Simulation summary

With PBEsol ΔSCF on r²SCAN+rVV10 geometries, we obtain for a C atom (bonded to 2 C and S) of intact adsorbed PhSH on hydroxylated monoclinic HfO2(-111) surface (2.3 terminal OH/nm², 2.3 bridging OH/nm²) (surface coverage 0.76 nm⁻²) (remark: not checked against measurements) a core-level C 1s binding-energy shift (relative to C bonded to 2 C and S in gaseous PhSH) of -0.82 eV.
Calculations on a C atom (in C2H6GaO; bonded to 3 H and C) of the adsorbed product of the step O-GaEt2* + H2O → O-GaEt(OH)* + C2H6 (earlier: GaEt3 binds at O-H and loses Et as C2H6) on α-cristobalite SiO2(101) with 4.9 single silanols per nm² (coverage 0.61 per nm²) with PBEsol ΔSCF on r²SCAN+rVV10 geometries (remark: not checked against measurements; the product may have lower forms) yield a C 1s core-level shift (CLS) referenced to the C atom with 3 H and one C as neighbors in an isolated GaEt3 molecule of -0.11 eV.
Calculations on a C atom (in CH3; bonded to 3 H, and to 3 Mo of the surface) of the adsorbed product of the step GaMe3 → GaMe2* + Me* on bare Mo(110) slab (surface coverage 0.89 nm⁻²) with PBEsol ΔSCF on r²SCAN+rVV10 geometries (remark: not checked against measurements; the product may have lower forms) yield a C 1s core-level shift relative to C bonded to 3 H and Ga in gas-phase GaMe3, with the work function of the adsorbate-free surface added of -0.63 eV.
With PBEsol ΔSCF on r²SCAN+rVV10 geometries, we obtain for a C atom (bonded to 2 H, N and C; one of 2 alike) of intact adsorbed HNEt2 on bare Si(100), with buckled dimers (p(2×2)) (coverage 0.85 per nm²) (remark: not checked against measurements) a core-level C 1s binding-energy shift (relative to C bonded to 2 H, N and C in gaseous HNEt2) of 0.11 eV.
Calculations on a C atom (in CO; bonded to O, and to Ir of the surface) of reacted COS (split into CO (on Ir) and S (on Ir)) on 0.25 ML O(fcc)/Ir(111)-(2×2) (surface coverage 0.98 nm⁻²) with PBEsol ΔSCF on r²SCAN+rVV10 geometries (remark: not checked against measurements; other products may be lower) yield a carbon 1s binding energy plus the work function of the adsorbate-free surface, relative to the 1s binding energy of carbon bonded to oxygen and sulfur in COS vapor of -3.37 eV.
With RPBE ΔSCF on r²SCAN+rVV10 geometries, we obtain for a C atom (in C10H9Ru; bonded to 2 C and Ru, and to 3 Ru of the surface) of the adsorbed product of the step RuCp2 → C10H9Ru* + H* (RuCp2 dissociates at a C-H bond of a ring) on Ru(0001) surface with a 1/4 ML p(2×2) oxygen adlayer in hcp hollow sites (surface coverage 0.99 nm⁻²) (remark: not checked against measurements; the product may have lower forms) a work-function-corrected C 1s BE shift (adsorbate-free surface Φ added) relative to C bonded to H, 2 C and Ru in gas-phase Ru(C5H5)2 of -0.58 eV.
Calculations on a C atom (in C5H2F5O2; bonded to 2 C and O; one of 2 alike) of reacted hexafluoroacetylacetone (enol) (split into C5H2F5O2 (on Ti) and F (on Ti)) on clean TiN(100) surface (surface coverage 0.86 nm⁻²) with r²SCAN ΔSCF on r²SCAN+rVV10 geometries (remark: not checked against measurements; other products may be lower) yield a core-level C 1s binding-energy shift (relative to C bonded to O and 2 C in gaseous Hhfac, 1.31, 1.36 and 1.52 Å from its heavy neighbours, after adding the adsorbate-free surface's work function) of -4.53 eV, an initial-state part of the C 1s shift (relative to C bonded to O and 2 C in gaseous Hhfac, 1.31, 1.36 and 1.52 Å from its heavy neighbours, after adding the adsorbate-free surface's work function) of -2.50 eV and a final-state (screening) part of the C 1s shift (relative to C bonded to O and 2 C in gaseous Hhfac, 1.31, 1.36 and 1.52 Å from its heavy neighbours, after adding the adsorbate-free surface's work function) of -2.03 eV.
Calculations on a C atom (in CH3; bonded to 3 H, and to Al of the surface) of reacted AlMe3 (split into C2H6Al (on F) and CH3 (on Al)) on a-Al2O3 (7.2 F/nm²) (surface coverage 0.90 nm⁻²) with HSE06 ΔSCF on r²SCAN+rVV10 geometries (remark: not checked against measurements; one small patch, and a learned potential made the glass; the surface is metastable, as it has a lower form; other products may be lower) yield a C 1s core-electron binding energy shift (ΔCEBE) relative to C attached to 3 H and Al in an isolated Al(CH3)3 molecule of 0.39 eV.
Calculations on a C atom (bonded to H and 2 C, and to Si of the surface; one of 2 alike) of intact adsorbed CpH on clean CoSi2(111) surface with Si–Co–Si trilayer termination (surface coverage 0.91 nm⁻²) with PBEsol ΔSCF on r²SCAN+rVV10 geometries (remark: not checked against measurements) yield a core-level C 1s binding-energy shift (relative to C bonded to H and 2 C in gaseous CpH, 1.35 and 1.49 Å from its heavy neighbours, after adding the adsorbate-free surface's work function) of -1.01 eV.